Calculations on CaB2C2 (space group I4/mcm) with r2SCAN yield a lattice thermal conductivity along the most conductive direction at 300 K (BTE, r2SCAN) of 45.40 W m⁻¹ K⁻¹.